Computed values

At the PET-OMat-S (machine-learned potential) level, Zr5Mo (space group C2/m) (+2.4% biaxial strain in the (001) plane) shows an elastic strain energy of 8.779 meV atom⁻¹ and a mean biaxial stress (tension positive) of 2.636 GPa.